Calculated properties

We ran r2SCAN+rVV10//rev-vdW-DF2 on the loss of one O atom from adsorbed MoO2Cl2 to the Mo(110) surface, leaving MoOCl2* and O*, at a boron precoverage of 23.2 atoms per nm² (1.12 nm² of surface per periodic cell) (remark: the same calculation in rev-vdW-DF2 missed its lab check on clean surfaces' barriers) and found that its E_a from the adsorbed reactant is 0.44 eV, its E_TS − E(gas-phase reactant) is -1.48 eV and its transition-state energy relative to that on the clean surface, both referenced to the gas phase is 3.73 eV.

When RuH(PF2)2(PF3)2(ads) → RuH(PF2)(PF3)2(ads) + PF2(ads) on Ru(0001) is calculated with optB88-vdW//rev-vdW-DF2 (remark: the same calculation in rev-vdW-DF2 missed its lab check; a bond is so stretched that an adsorbate may be little more than its pieces; the saddle has no imaginary mode on a rigid slab; the path may not begin at the reactant's pose), the E_a from the adsorbed reactant is 0.16 eV.